According to DFT (PBEsol), the V-Mo compound V₃Mo₄ (space group I4/mmm, No. 139) (-1.5% biaxial strain in the (110) plane) has a volume of 14.0 A^3/atom.
According to DFT (PBEsol), Hg₄Zn₄SeSTe₆ (space group P1, No. 1) (+2.4% biaxial strain in the (001) plane) has a volume of 30.0 A^3/atom.